Computed values

rhombohedral Mn2ZnC(11-20) surface [#160], film 4.2 angstroms in thickness; HSE06 hybrid DFT (remark: doubtful: it includes the strain energy of another functional's geometry); specific surface energy 1.76 J/m²
Hf2TiSe2Te4, neutral Te monovacancy (next to 1 Hf and 2 Ti) in a sheet, 27 atoms/cell; r2SCAN+SOC; WF 4.75 eV
Ni6AgCu [P-1]; HISS; DOS within ~0.4 eV of EF 0.157 states/eV per atom; spin polarization near the Fermi level 26.92 %; highest spin moment of any atom 0.902 μ_B
monoclinic LaCu2F6(010) surface [#12], film 4.1 angstroms in thickness; HISS (remark: doubtful: it includes the strain energy of another functional's geometry); specific surface energy 0.33 J/m²
tetragonal LiAl3In2S4Se4 [#81]; PBEsol0 (remark: doubtful: it includes the strain energy of another functional's geometry); LiIn5S4Se4–LiAl5S4Se4 mixing energy (P-42m endmembers as reference) 2.275 meV atom⁻¹
tetragonal Nb2Ir2In(100) surface [#127], film 7.7 angstroms in thickness; r2SCAN meta-GGA; avg. NN distance rNN 2.697 angstrom; film thickness t from the outermost nuclear positions 5.877 angstrom; shortest interatomic distance 2.629 angstrom
orthorhombic Tl2O2ClBr [#25], two-dimensional crystal, thickness 1 layer; rVV10; conduction-band effective mass 0.35 m₀
trigonal ScGeSb3Te7 [#156], substitutional Zn on the Sb site (site 3 of 3), substitution level 1/9; vdW-DF2 (remark: doubtful: the moment doesn't fit the electron count, so bands are partly filled on this k-mesh); net magnetic moment of the simulation cell (spin only) 0.553 μ_B; highest spin moment of any atom 0.074 μ_B
triclinic CaSc2Zr3N6 [#2], neutral H interstitial defect, 36-atom supercell, elemental reference states; r2SCAN meta-GGA; formation energy 1.10 eV
tetragonal RbCl2F(110) surface [#123], film 11.2 angstroms in thickness; HSE06 hybrid DFT; computed lowest direct band-gap energy E_dir 4.266 eV
Cu3AsS2Se2 [Fmm2]; r2SCAN meta-GGA; DOS within ~0.4 eV of EF 0.274 states/eV per atom
BaI2O6 [C2/c], N substituting for O (site 3 of 3), 1 in 24; DFT (PBEsol); substitutional energy 4.81 eV
rhombohedral Hf4VC5 [#166], neutral Hf monovacancy (site 1 of 2), 30-atom supercell, elemental reference states; r2SCAN+SOC (remark: doubtful: it includes the strain energy of another functional's geometry); formation energy 9.62 eV
Hf4RhCu [P4/mmm], Ag substituting for Cu, 1 in 4; SG4; DOS within ~0.4 eV of EF 0.692 states/eV per atom
tetragonal TiIn3 [#139], neutral C interstitial defect, Ti-rich limit, 36-atom supercell; HSE06 hybrid DFT (remark: doubtful: it includes the strain energy of another functional's geometry); formation energy 1.22 eV
tetragonal Hf2Pd9Sn [#123]; TASK; DOS within ~0.4 eV of EF 0.149 states/eV per atom
rhombohedral Pd3Ni3Ag2AuIn6 [#146]; HISS; cell volume per atom 18.0 Å3/atom
monoclinic SnSi2Ge3 [#9]; HSE06 hybrid DFT; computed largest energy gap near the Fermi level 0.917 eV; computed HOMO-LUMO energy gap ΔEHL 0.917 eV
Y3Cu4Zn2 [C2/m], (110) surface, 15.5 Å film; r2SCAN meta-GGA; WF 3.57 eV
monoclinic Ca2MgRuO6 [#12], neutral Mg-on-Ru antisite, 40-atom supercell, elemental reference states; DFT (PBEsol); formation energy 1.22 eV
YCo2Ge2 [P4/nmm], (100) surface, 6.0 Å film; HSE06 hybrid DFT; WF 3.98 eV
tetragonal NbRh2Zn(100) surface [#139], film 4.0 angstroms in thickness; HSE06 hybrid DFT; DOS within ~0.2 eV of EF 0.703 states/eV per atom
orthorhombic Cr3GeC [#63]; GAM; DOS within ~0.4 eV of EF 0.988 states/eV per atom; spin polarization near the Fermi level 32.66 %; highest spin moment of any atom 1.358 μ_B
monoclinic Ti3CuAl2(001) surface [#10], film 13.7 angstroms in thickness; DFT (PBEsol); specific surface energy 1.94 J/m²
orthorhombic Zr3Co4Ge4 [#71]; HISS; computed VBM–CBM gap 0.00 eV
orthorhombic Nb5Ge [#65]; PET-OMat-S (machine-learned potential); cell volume per atom 17.8 Å3/atom
Mg2AuAg [P4/mmm], Cd substituting for Mg, 1 in 16; BLYP (remark: doubtful: it includes the strain energy of another functional's geometry); substitutional energy 0.70 eV
Zn4SSe3 [Amm2], Al substituting for Zn (next to 4 Se), 1 in 16; WC; computed largest energy gap near the Fermi level 1.451 eV; computed HOMO-LUMO energy gap ΔEHL 0.000 eV
Ba2CN2BrI [Cm], neutral Ba vacancy (site 2 of 2), 28-atom cell; optB88-vdW (remark: doubtful: the moment doesn't fit the electron count, so bands are partly filled on this k-mesh); net magnetic moment of the simulation cell (spin only) 1.253 μ_B; highest spin moment of any atom 0.157 μ_B
two-layer pseudowollastonite (CaSiO3), substitutional Fe on the Si site (site 1 of 2), substitution level 1/6; r2SCAN+rVV10; substitutional energy 5.86 eV
1T-TiSSe, two-dimensional crystal, N = 2 layers; DFT-LDA (remark: doubtful: the k-mesh, or the interpolation on it, may be too coarse); DOS within ~0.2 eV of EF 0.278 states/eV per atom
tetragonal Hf4CuZn [#124], neutral Cu monovacancy, 24-atom supercell, elemental reference states; BLYP (remark: doubtful: it includes the strain energy of another functional's geometry); formation energy 0.98 eV